First-principles data

clean tungsten (110) surface, reaction Mo(CO)6 → Mo(CO)5* + CO* at a full inhibitor layer of hexanethiol (bound by HexSH → C6H13S* + ½ H2; 6.1 per nm²), 1.48 nm² surface unit cell
functional: r2SCAN+rVV10
remark: not checked against measurements; other bonds change too; the inhibitors move aside, over an unknown barrier; the top may be a constrained point on the way into the layer
saddle-point energy relative to the isolated reactants: 2.44 eV
change in transition-state energy due to the inhibitor (inhibited − uninhibited, most favorable site on each): 8.04 eV

amorphous Si28B24N54C8H10 cell representing SiBCN with 8 at.% H, reaction B-C + HF → B-F + H-C of one molecule with one B-C bond, single representative site, B-C length 1.61 Å, attacked B coordination 2 N + 1 C, leaving C coordination 1 B + 3 Si, angles at C of 102, 110 and 132 deg to the bond
functional: rev-vdW-DF2 on r2SCAN+rVV10 geometries
remark: barely checked against measurements; the glass is a bond-switching model; this glass's gap and easiest reactions may be those of defects; probably about 0.2 eV too low, to judge by coupled cluster on molecules
E_TS (vs. free gas + empty glass): 1.28 eV
reaction barrier measured from the molecule's most stable state beside the bond: 1.95 eV

clean ruthenium (0001) surface, reaction Hf(NO3)4 → HfN4O12* (with its ring open) at a full inhibitor layer of butanethiol (bound by BuSH → C4H9S* + ½ H2; 5.7 per nm²), less one molecule per cell,, 1.57 nm² surface unit cell
functional: optB88-vdW//r2SCAN+rVV10
remark: not checked against measurements; from a constrained structure, not a true saddle; the inhibitors move aside, over an unknown barrier; the top may be a constrained point on the way into the layer
saddle-point energy relative to the isolated reactants: -1.24 eV

a-Al2O3 with a surface OH coverage of 7.2 per nm², reaction O-H* + MoO2Cl2 → O-MoO2Cl* + HCl at a full inhibitor layer of isopropanol (bound by iPrOH + OH* → C3H7O* + H2O; 3.6 per nm²), less one molecule per cell,, 1.11 nm² surface unit cell
functional: optB88-vdW//r2SCAN+rVV10
remark: not checked against measurements; one patch of a glass that a learned potential made; the slab has a lower form
saddle-point energy relative to the isolated reactants: -0.19 eV
ΔE‡ (from the adsorbed state): 1.06 eV
E(adsorbed products) − E(separated reactants): -0.58 eV
reaction energy including product desorption, relative to the separated reactants: -0.34 eV

a-SiO2 with a surface OH coverage of 4.1 per nm², reaction O-H* + MoCl5 → O-MoCl4* + HCl at a full inhibitor layer of tris(dimethylamino)(methyl)silane (bound by SiMe(NMe2)3 + H* → SiC5H15N2* + C2H7N; 1.4 per nm²), 1.45 nm² surface unit cell
functional: HSE06-D3(BJ)//r2SCAN+rVV10
remark: not checked against measurements; from a constrained structure, not a true saddle; one patch of a glass that a learned potential made; the slab has a lower form
saddle-point energy relative to the isolated reactants: -0.11 eV
change in transition-state energy due to the inhibitor (inhibited − uninhibited, most favorable site on each): 0.40 eV

Hf2Si2O5N2 glass, reaction Si-O + HF → Si-F + H-O of one molecule with one Si-O bond, at one 1.6 Å bond picked for a low transition state, with the attacked Si bonded to 3 O and 1 N, and the leaving O to 1 Si and 1 Hf at an angle of 137° to the bond
functional: r2SCAN+rVV10
remark: barely checked against measurements; a learned potential made the glass; other bonds change too; probably about 0.2 eV too low, to judge by coupled cluster on molecules; the search is unsure in glasses with a metal; the highest of 2 saddles; the attacked bond doesn't fully break
E_TS (vs. free gas + empty glass): -0.52 eV

H12Si108 model of a-Si:H with 10% H, reaction Si-Si + H2 → Si-H + H-Si of one molecule with one Si-Si bond, for a typical Si–Si bond of 2.33 Å, with 4 Si neighbors on the attacked atom and 4 on the leaving atom, whose other bonds make angles of 89°, 111° and 134° with this bond
functional: PBE0-D3(BJ) on r2SCAN+rVV10 geometries
remark: barely checked against measurements; a learned potential made the glass; other bonds change too; some cells of the glass have a lower form; probably about 0.2 eV too low, to judge by coupled cluster on molecules
E_TS (vs. free gas + empty glass): 1.79 eV

amorphous SiO2 with one OH group per six Si atoms (Si36O75H6 model), reaction Si-O + H2 → Si-H + H-O of one molecule with one Si-O bond, 3-bond average, typical sites
functional: rev-vdW-DF2 on r2SCAN+rVV10 geometries
remark: barely checked against measurements; the glass is a bond-switching model; probably about 0.2 eV too low, to judge by coupled cluster on molecules
E_TS (vs. free gas + empty glass): 2.45 eV
reaction barrier measured from the molecule's most stable state beside the bond: 2.22 eV

a-HfO2 with a surface OH coverage of 6.7 per nm², reaction O-H* + Hf(MeCp)2Me2 → O-Hf(MeCp)Me2* + MeCpH (Hf(MeCp)2Me2 = dimethylbis(methylcyclopentadienyl)hafnium) at a full inhibitor layer of (dimethylamino)trimethylsilane (bound by SiMe3(NMe2) + H* → SiC3H9* + C2H7N; 2.5 per nm²), less one molecule per cell,, 1.19 nm² surface unit cell
functional: optB88-vdW//r2SCAN+rVV10
remark: not checked against measurements; one patch of a glass that a learned potential made
saddle-point energy relative to the isolated reactants: 1.34 eV
ΔE‡ (from the adsorbed state): 2.66 eV
change in transition-state energy due to the inhibitor (inhibited − uninhibited, most favorable site on each): 1.55 eV
E(adsorbed products) − E(separated reactants): -1.03 eV
reaction energy including product desorption, relative to the separated reactants: -0.33 eV

OH-covered wurtzite CoO(0001) (5.7 bridging OH/nm²) as a model for the native oxide on Co, reaction [C6H5N]H* + HfCl4 → [C6H5N]HfCl3* + HCl at a full inhibitor layer of aniline (bound by aniline + OH* → C6H6N* + H2O; 3.6 per nm²), 1.40 nm² surface unit cell
functional: optB88-vdW//r2SCAN+rVV10
remark: not checked against measurements; from a constrained structure, not a true saddle; the products lie above the transition state; this method nearly closes the oxide's gap
saddle-point energy relative to the isolated reactants: 1.06 eV

clean copper (111) surface, reaction Ru(EtCp)2 → C14H17Ru* + H* (by C-H scission; Ru(EtCp)2 = bis(ethylcyclopentadienyl)ruthenium) at a full inhibitor layer of CF3COOH (bound by CF3COOH → C2O2F3* + ½ H2; 6.1 per nm²), less one molecule per cell,, 1.48 nm² surface unit cell
functional: r2SCAN+rVV10
remark: not checked against measurements
saddle-point energy relative to the isolated reactants: 0.48 eV
change in transition-state energy due to the inhibitor (inhibited − uninhibited, most favorable site on each): 0.53 eV
E(adsorbed products) − E(separated reactants): 0.33 eV

O-terminated TiN(111) with 1 ML O on the sites of the next N layer and H on 1/3 of the O atoms, reaction O-H* + Ru(tmm)(CO)3 → O-Ru(CO)3(tmm·H)* (Ru(tmm)(CO)3 = tricarbonyl(trimethylenemethane)ruthenium) at a full inhibitor layer of trimethoxy(propyl)silane (bound by Si(nPr)(OMe)3 + H* → SiC5H13O2* + CH4O; 1.8 per nm²), 1.62 nm² surface unit cell
functional: rev-vdW-DF2//r2SCAN+rVV10
remark: not checked against measurements; from a constrained structure, not a true saddle
saddle-point energy relative to the isolated reactants: 1.40 eV
ΔE‡ (from the adsorbed state): 1.90 eV
change in transition-state energy due to the inhibitor (inhibited − uninhibited, most favorable site on each): 0.47 eV

bare C54-TiSi2(001), reaction [C2H3O2]* + Ru(tmm)(CO)3 → [C2H3O2]Ru(tmm)(CO)2* + CO (Ru(tmm)(CO)3 = tricarbonyl(trimethylenemethane)ruthenium) at a full inhibitor layer of acetic acid (bound by AcOH → C2H3O2* + H*; 3.2 per nm²), less one molecule per cell,, 1.57 nm² cell
functional: rev-vdW-DF2//r2SCAN+rVV10
remark: not checked against measurements; an unconfirmed saddle; the slab has a lower form
saddle-point energy relative to the isolated reactants: 0.56 eV

a-SiCN:H (21 at.% H, Si46N32C26H28), reaction Si-C + H2O → Si-OH + H-C of one molecule with one Si-C bond, at one 1.92 Å bond picked for a low transition state, with the attacked Si bonded to 1 H, 1 N and 2 C, and the leaving C to 1 H and 3 Si at angles of 97°, 112° and 133° to the bond
functional: rev-vdW-DF2 on r2SCAN+rVV10 geometries
remark: barely checked against measurements; the glass is a bond-switching model; other bonds change too; this glass's gap and easiest reactions may be those of defects; probably about 0.2 eV too low, to judge by coupled cluster on molecules
E_TS (vs. free gas + empty glass): 0.27 eV
reaction barrier measured from the molecule's most stable state beside the bond: 0.76 eV

amorphous Si40O40N18C10H14 cell representing SiOCN with 11 at.% H, reaction Si-N + NH3 → Si-NH2 + H-N of one molecule with one Si-N bond, at a representative 1.73 Å Si–N bond, attacked Si coordinated by 2 O, 1 N and 1 C, leaving N by 3 Si at 116° and 118° to the bond
functional: r2SCAN on r2SCAN+rVV10 geometries
remark: barely checked against measurements; the glass is a bond-switching model; probably about 0.2 eV too low, to judge by coupled cluster on molecules; the attacked bond doesn't fully break; a higher saddle may lie on the way
E_TS (vs. free gas + empty glass): 2.45 eV
reaction barrier measured from the molecule's most stable state beside the bond: 2.86 eV

a-Si3N4 with an areal density of 4.3 per nm² for NH2 and 4.3 per nm² for NH, reaction [C2H3O2]* + Mo(CO)6 → [C2H3O2]Mo(CO)5* + CO at a full inhibitor layer of acetic acid (bound by AcOH + NH2* → C2H3O2* + NH3; 4.3 per nm²), 1.16 nm² surface unit cell
functional: r2SCAN+rVV10
remark: not checked against measurements; its edge-sharing tetrahedra may be unusually reactive; one patch of a glass that a learned potential made; the slab has a lower form
saddle-point energy relative to the isolated reactants: 0.68 eV
ΔE‡ (from the adsorbed state): 1.30 eV
E(adsorbed products) − E(separated reactants): 0.43 eV
reaction energy including product desorption, relative to the separated reactants: 0.15 eV

W native oxide, modeled as a-WO3 with 4.1 OH/nm², reaction MoCl5 → MoCl4* + Cl* at a full inhibitor layer of bis(dimethylamino)dimethylsilane (bound by SiMe2(NMe2)2 + 2 H* → SiC4H13N* + C2H7N; 2.0 per nm²), less one molecule per cell,, 1.46 nm² surface unit cell
functional: optB88-vdW//r2SCAN+rVV10
remark: not checked against measurements; an unconfirmed saddle; one patch of a glass that a learned potential made
saddle-point energy relative to the isolated reactants: -0.94 eV
ΔE‡ (from the adsorbed state): 0.95 eV
change in transition-state energy due to the inhibitor (inhibited − uninhibited, most favorable site on each): -0.12 eV

Ta2O5 glass, reaction Ta-O + H2 → Ta-H + H-O of one molecule with one Ta-O bond, at a typical Ta–O–Ta linkage of 145°, breaking bond 1.95 Å, target Ta bonded to 6 O, leaving O to 2 Ta
functional: PBE0-D3(BJ) on r2SCAN+rVV10 geometries
remark: barely checked against measurements; a learned potential made the glass; other bonds change too; probably about 0.2 eV too low, to judge by coupled cluster on molecules; the search is unsure in glasses with a metal; reducing the cations instead may be far more favourable; the attacked bond doesn't fully break; a higher saddle may lie on the way; the search may have missed a lower form
E_TS (vs. free gas + empty glass): 1.35 eV
reaction barrier measured from the molecule's most stable state beside the bond: 0.66 eV

amorphous MoO3 with 4.1 × 10¹⁴ OH/cm² (model of Mo native oxide), reaction O-H* + HfCl4 → O-HfCl3* + HCl at a full inhibitor layer of butanethiol (bound by BuSH + OH* → C4H9S* + H2O; 4.1 per nm²), less one molecule per cell,, 1.46 nm² surface unit cell
functional: r2SCAN+rVV10
remark: not checked against measurements; from a constrained structure, not a true saddle; one patch of a glass that a learned potential made; the products lie above the transition state
saddle-point energy relative to the isolated reactants: -0.76 eV
change in transition-state energy due to the inhibitor (inhibited − uninhibited, most favorable site on each): -0.09 eV

CH2-bridged OSG (SiCOH) with CH2 at 25% of the bridging sites (modeled as Si32C16O48H32), reaction Si-O + HCl → Si-Cl + H-O of one molecule with one Si-O bond, at a typical Si–O–Si linkage of 144°, breaking bond 1.62 Å, target Si bonded to 4 O, leaving O to 2 Si
functional: PBE0-D3(BJ) on r2SCAN+rVV10 geometries
remark: barely checked against measurements; the glass is a bond-switching model; probably about 0.2 eV too low, to judge by coupled cluster on molecules; the attacked bond doesn't fully break
E_TS (vs. free gas + empty glass): 1.44 eV
reaction barrier measured from the molecule's most stable state beside the bond: 1.76 eV

amorphous SiOC (9 at.% C, no H, modeled as Si42C10O64), reaction Si-C + NH3 → Si-NH2 + H-C of one molecule with one Si-C bond, scission of one typical 1.89 Å bond, first shell of attacked Si: 2 O + 2 C, of departing C: 4 Si, Si–C–Si angles involving this bond 84°, 103° and 112°
functional: r2SCAN+rVV10
remark: barely checked against measurements; the glass is a bond-switching model; probably about 0.2 eV too low, to judge by coupled cluster on molecules
E_TS (vs. free gas + empty glass): 3.49 eV

Si(100)-(2×1):H with one H per dimer atom, reaction Si-H* + SiH3(NSi2H6) → Si-SiH3* + disilazane, 1.18 nm² surface unit cell
functional: ωB97M-V//r2SCAN+rVV10 with a CCSD(T) cluster correction
remark: r2SCAN+rVV10 missed its lab check on barriers
saddle-point energy relative to the isolated reactants: 1.28 eV

hydroxylated monoclinic ZrO2(-111), with 4.5 bridging OH per nm², reaction O-[C5H13O2Si]* + MoO2Cl2 → O-MoOCl2(O[C5H13O2Si])* at a full inhibitor layer of trimethoxy(propyl)silane (bound by Si(nPr)(OMe)3 + H* → SiC5H13O2* + CH4O; 2.3 per nm²), 1.33 nm² cell
functional: rev-vdW-DF2//r2SCAN+rVV10
remark: not checked against measurements; from a constrained structure, not a true saddle; the true top may be higher
saddle-point energy relative to the isolated reactants: 0.75 eV
ΔE‡ (from the adsorbed state): 0.94 eV

amorphous RuO2 film on Ru(0001) bearing 3.8 OH/nm² (model of the native oxide on Ru), reaction HfCl4 → HfCl3* + Cl* at a full inhibitor layer of (dimethylamino)trimethylsilane (bound by SiMe3(NMe2) + H* → SiC3H9* + C2H7N; 2.5 per nm²), less one molecule per cell,, 1.57 nm² surface unit cell
functional: rev-vdW-DF2//r2SCAN+rVV10
remark: not checked against measurements; its electronic state is in doubt; one patch of a glass that a learned potential made
saddle-point energy relative to the isolated reactants: -0.65 eV
ΔE‡ (from the adsorbed state): 1.48 eV
change in transition-state energy due to the inhibitor (inhibited − uninhibited, most favorable site on each): 1.00 eV
E(adsorbed products) − E(separated reactants): -1.64 eV

a-InGaZnO4 with a surface OH coverage of 6.9 per nm², reaction Hf(NMe2)4 → Hf(NMe2)3* + NMe2* (Hf(NMe2)4 = tetrakis(dimethylamido)hafnium), 1.16 nm² surface unit cell
functional: rev-vdW-DF2//r2SCAN+rVV10
remark: r2SCAN+rVV10 missed its lab check on barriers; crowded by its periodic images; one patch of a glass that a learned potential made; the saddle may be that of another motion; the slab has a lower form
saddle-point energy relative to the isolated reactants: -1.49 eV

carbon-doped oxide (SiCOH) with one CH3 per Si (amorphous Si22C22O33H66 model), reaction Si-CH3 + NH3 → Si-NH2 + CH4 of one molecule with one Si-CH3 bond, 2-bond average, typical sites
functional: rev-vdW-DF2 on r2SCAN+rVV10 geometries
remark: barely checked against measurements; the glass is a bond-switching model; probably about 0.2 eV too low, to judge by coupled cluster on molecules; the molecule may have easier ways to react
E_TS (vs. free gas + empty glass): 2.26 eV

clean molybdenum (110) surface, reaction Hf(NMe2)4 → C8H23HfN4* + H* (by C-H scission; Hf(NMe2)4 = tetrakis(dimethylamido)hafnium) at a full inhibitor layer of acetylacetone (enol) (bound by Hacac → C5H7O2* + ½ H2; 3.3 per nm²), less one molecule per cell,, 1.54 nm² surface unit cell
functional: optB88-vdW//r2SCAN+rVV10
remark: not checked against measurements; from a constrained structure, not a true saddle
saddle-point energy relative to the isolated reactants: -0.02 eV
ΔE‡ (from the adsorbed state): 0.97 eV
change in transition-state energy due to the inhibitor (inhibited − uninhibited, most favorable site on each): 2.76 eV

bare NiSi(010), in the setting Pnma, whose b is the shortest axis, reaction HfCl4 → HfCl3* + Cl* at a full inhibitor layer of aniline (bound by aniline → C6H6N* + H*; 2.7 per nm²), less one molecule per cell,, 1.13 nm² cell
functional: rev-vdW-DF2//r2SCAN+rVV10
remark: not checked against measurements; other bonds change too; the slab has a lower form
saddle-point energy relative to the isolated reactants: -0.91 eV
ΔE‡ (from the adsorbed state): 0.26 eV
change in transition-state energy due to the inhibitor (inhibited − uninhibited, most favorable site on each): 0.40 eV
E(adsorbed products) − E(separated reactants): -0.90 eV

a-TiO2 with a surface OH coverage of 4.1 per nm², reaction O-H* + Ru(tmm)(CO)3 → O-Ru(CO)3(tmm·H)* (Ru(tmm)(CO)3 = tricarbonyl(trimethylenemethane)ruthenium) at a full inhibitor layer of 3-hexyne (bound by hexyne + H* → C6H11*; 2.7 per nm²), 1.46 nm² surface unit cell
functional: r2SCAN+rVV10
remark: not checked against measurements; one patch of a glass that a learned potential made
saddle-point energy relative to the isolated reactants: 1.54 eV
ΔE‡ (from the adsorbed state): 2.03 eV
change in transition-state energy due to the inhibitor (inhibited − uninhibited, most favorable site on each): 1.25 eV
E(adsorbed products) − E(separated reactants): 0.52 eV

phosphosilicate glass with one P to eight Si (modelled as Si32P4O74), reaction P-O + HCl → P-Cl + H-O of one molecule with one P-O bond, lowest found in a search over such bonds
functional: r2SCAN+rVV10
remark: barely checked against measurements; the glass is a bond-switching model; probably about 0.2 eV too low, to judge by coupled cluster on molecules; a higher saddle may lie on the way
E_TS (vs. free gas + empty glass): 1.19 eV